First-principles data

When N_i at the Σ3 (112)[1-10] STGB in CsCl-type NiAl (1.24 solute atoms per nm²) is calculated with r2SCAN, the shortest nitrogen-nickel distance is 1.89 Å, the shortest nitrogen-aluminum distance is 1.90 Å and the Δδ_n (normal expansion, relative to clean GB) is 0.04 Å.